Simulation summary

According to r2SCAN, the Y-Au-Zn-Al compound Y2Au4Zn3Al [P-4m2, no. 115] has an interband ε2 (0.5 eV) of 136, an interband ε2 (0.75 eV) of 74, an interband ε2 (1 eV) of 38, an interband ε2 (1.25 eV) of 28, an interband ε2 (1.5 eV) of 15 and an interband ε2 (2 eV) of 9.0.

At the r2SCAN level, Y6Pd2Au [Immm] shows an interband ε2 (0.5 eV) of 60, an interband ε2 (0.75 eV) of 48, an interband ε2 (1 eV) of 40, an interband ε2 (1.25 eV) of 34, an interband ε2 (1.5 eV) of 24 and an interband ε2 (2 eV) of 19.

At the r2SCAN level, ScZrRhIr [F-43m] shows an interband ε2 (0.5 eV) of 64, an interband ε2 (0.75 eV) of 44, an interband ε2 (1 eV) of 26, an interband ε2 (1.25 eV) of 19, an interband ε2 (1.5 eV) of 17 and an interband ε2 (2 eV) of 10.

According to r2SCAN, SmPdSn [Pnma] has an interband ε2 (3 eV) of 10 and an interband ε2 (5 eV) of 7.8.

At the r2SCAN level, the hafnium zinc carbide Hf3Zn3C [Fd-3m, no. 227] shows an interband ε2 (0.5 eV) of 53, an interband ε2 (0.75 eV) of 42, an interband ε2 (1 eV) of 44, an interband ε2 (1.25 eV) of 30, an interband ε2 (1.5 eV) of 25 and an interband ε2 (2 eV) of 19.

According to r2SCAN, the Ba-Pd-In compound BaPdIn4 [Cmcm, no. 63] has an interband ε2 (3 eV) of 7.8 and an interband ε2 (5 eV) of 4.5.

At the r2SCAN level, the Ti-Fe-Zn compound Ti2Fe3Zn [P63/mmc, no. 194] shows an interband ε2 (3 eV) of 17 and an interband ε2 (5 eV) of 5.9.

According to r2SCAN, GaAl2 [Pnma] has an interband ε2 (3 eV) of 5.8 and an interband ε2 (5 eV) of 1.1.

At the r2SCAN level, TiTaC2 [R-3m] shows an interband ε2 (3 eV) of 13 and an interband ε2 (5 eV) of 11.

According to r2SCAN, the Sr-Ca-Au compound Sr2Ca2Au3 [R-3m, no. 166] has an interband ε2 (3 eV) of 4.0 and an interband ε2 (5 eV) of 4.2.

According to r2SCAN, the Y-Pd-Zn compound Y2Pd9Zn [P4/mmm, no. 123] has an interband ε2 (0.5 eV) of 82, an interband ε2 (0.75 eV) of 38, an interband ε2 (1 eV) of 22, an interband ε2 (1.25 eV) of 15, an interband ε2 (1.5 eV) of 16 and an interband ε2 (2 eV) of 16.

At the r2SCAN level, the Ba-Au-In compound Ba3Au4In4 [Immm, no. 71] shows an interband ε2 (0.5 eV) of 65, an interband ε2 (0.75 eV) of 46, an interband ε2 (1 eV) of 35, an interband ε2 (1.25 eV) of 27, an interband ε2 (1.5 eV) of 21 and an interband ε2 (2 eV) of 16.

At the r2SCAN level, BaCaGa3 [Cmcm] shows an interband ε2 (0.5 eV) of 30, an interband ε2 (0.75 eV) of 17, an interband ε2 (1 eV) of 22, an interband ε2 (1.25 eV) of 19, an interband ε2 (1.5 eV) of 17 and an interband ε2 (2 eV) of 15.

According to r2SCAN, the Ca-La-Au compound Ca2LaAu2 [Pmmn, no. 59] has an interband ε2 (0.5 eV) of 73, an interband ε2 (0.75 eV) of 44, an interband ε2 (1 eV) of 27, an interband ε2 (1.25 eV) of 23, an interband ε2 (1.5 eV) of 20 and an interband ε2 (2 eV) of 12.

According to r2SCAN, Ba2SbO4 [I4/mmm] has an interband ε2 (3 eV) of 0.12 and an interband ε2 (5 eV) of 2.0.

At the r2SCAN level, the calcium rhodium tin germanide Ca2RhSnGe [C2/m, no. 12] shows an interband ε2 (0.5 eV) of 43, an interband ε2 (0.75 eV) of 30, an interband ε2 (1 eV) of 25, an interband ε2 (1.25 eV) of 17, an interband ε2 (1.5 eV) of 16 and an interband ε2 (2 eV) of 12.

At the r2SCAN level, ordered AgGa1.5Al0.5 [C2/m, no. 12] shows an interband ε2 (0.5 eV) of 128, an interband ε2 (0.75 eV) of 107, an interband ε2 (1 eV) of 77, an interband ε2 (1.25 eV) of 56, an interband ε2 (1.5 eV) of 45 and an interband ε2 (2 eV) of 31.

At the r2SCAN level, La2YPdPt2Sn3 [Amm2] shows an interband ε2 (0.5 eV) of 25, an interband ε2 (0.75 eV) of 31, an interband ε2 (1 eV) of 29, an interband ε2 (1.25 eV) of 27, an interband ε2 (1.5 eV) of 30 and an interband ε2 (2 eV) of 20.

At the r2SCAN level, Ba2Pt8Ge [Amm2] shows an interband ε2 (0.5 eV) of 80, an interband ε2 (0.75 eV) of 49, an interband ε2 (1 eV) of 35, an interband ε2 (1.25 eV) of 31, an interband ε2 (1.5 eV) of 28 and an interband ε2 (2 eV) of 22.

According to r2SCAN, the palladium platinum germanide Pd5Pt4Ge4 [I4/m, no. 87] has an interband ε2 (0.5 eV) of 58, an interband ε2 (0.75 eV) of 51, an interband ε2 (1 eV) of 46, an interband ε2 (1.25 eV) of 34, an interband ε2 (1.5 eV) of 26 and an interband ε2 (2 eV) of 19.

According to r2SCAN, the scandium tungsten carbide ScWC2 [R-3m, no. 166] has an interband ε2 (0.5 eV) of 9.5, an interband ε2 (0.75 eV) of 12, an interband ε2 (1 eV) of 18, an interband ε2 (1.25 eV) of 19, an interband ε2 (1.5 eV) of 12 and an interband ε2 (2 eV) of 13.

At the r2SCAN level, the scandium titanium aluminum nitride ScTi2AlN [P4/mmm, no. 123] shows an interband ε2 (3 eV) of 15 and an interband ε2 (5 eV) of 6.1.

According to r2SCAN, Ba5LaPd4 [C2/m] has an interband ε2 (0.5 eV) of 42, an interband ε2 (0.75 eV) of 29, an interband ε2 (1 eV) of 19, an interband ε2 (1.25 eV) of 14, an interband ε2 (1.5 eV) of 13 and an interband ε2 (2 eV) of 11.

At the r2SCAN level, the Ba-Ca-Al-Sn compound Ba2Ca3Al5Sn [P-6m2, no. 187] shows an interband ε2 (0.5 eV) of 19, an interband ε2 (0.75 eV) of 34, an interband ε2 (1 eV) of 41, an interband ε2 (1.25 eV) of 32, an interband ε2 (1.5 eV) of 26 and an interband ε2 (2 eV) of 18.

At the r2SCAN level, the V-W-Mo compound V3W2Mo3 [Immm, no. 71] shows an interband ε2 (3 eV) of 21 and an interband ε2 (5 eV) of 20.

At the r2SCAN level, the Mg-Ru-Ir compound Mg8RuIr2 [Immm, no. 71] shows an interband ε2 (0.5 eV) of 58, an interband ε2 (0.75 eV) of 43, an interband ε2 (1 eV) of 28, an interband ε2 (1.25 eV) of 23, an interband ε2 (1.5 eV) of 23 and an interband ε2 (2 eV) of 22.

At the r2SCAN level, the lanthanum rhodium arsenide La3Rh4As4 [Immm, no. 71] shows an interband ε2 (0.5 eV) of 34, an interband ε2 (0.75 eV) of 24, an interband ε2 (1 eV) of 22, an interband ε2 (1.25 eV) of 18, an interband ε2 (1.5 eV) of 17 and an interband ε2 (2 eV) of 18.

According to r2SCAN, ScHfZn [I4mm] has an interband ε2 (0.5 eV) of 51, an interband ε2 (0.75 eV) of 45, an interband ε2 (1 eV) of 37, an interband ε2 (1.25 eV) of 30, an interband ε2 (1.5 eV) of 20 and an interband ε2 (2 eV) of 17.

According to r2SCAN, the Sr-Ir-In compound Sr2IrIn8 [P4/mmm, no. 123] has an interband ε2 (0.5 eV) of 84, an interband ε2 (0.75 eV) of 71, an interband ε2 (1 eV) of 57, an interband ε2 (1.25 eV) of 42, an interband ε2 (1.5 eV) of 36 and an interband ε2 (2 eV) of 22.

According to r2SCAN, the calcium gallium germanide Ca3Ga4Ge4 [Immm, no. 71] has an interband ε2 (3 eV) of 18 and an interband ε2 (5 eV) of 5.7.

At the r2SCAN level, the Fe-Ga compound Fe2Ga3 [P-3m1, no. 164] shows an interband ε2 (3 eV) of 17 and an interband ε2 (5 eV) of 12.

According to r2SCAN, the Ca-Ir-Zn compound CaIr2Zn9 [I41/amd, no. 141] has an interband ε2 (0.5 eV) of 107, an interband ε2 (0.75 eV) of 69, an interband ε2 (1 eV) of 49, an interband ε2 (1.25 eV) of 30, an interband ε2 (1.5 eV) of 24 and an interband ε2 (2 eV) of 17.